Computed values

[r²SCAN+rVV10] Si3N4 (amorphous, surface F: 4.3 nm⁻², surface NH: 4.3 nm⁻²), etch step (*N)SiF3 + CF4(g) → *N(CF3) + SiF4(g) (CF4 breaking the last Si-N back bond; once the site has reacted with 2 HF), reaction site: Si, initial bonds to F: 1.57, 1.58 and 1.58 Å, to N: 1.67 Å, bond broken: 1.67 Å, cell area: 1.16 nm² (remark: a structure isn't fully relaxed; one patch of a glass that a learned potential made; one site of one small amorphous model; the surface is metastable, as it has a lower form): zero-point correction to the activation barrier (from the adsorbed state) = -0.04 eV, zero-point correction to the transition-state energy (relative to the separated reactants) = -0.03 eV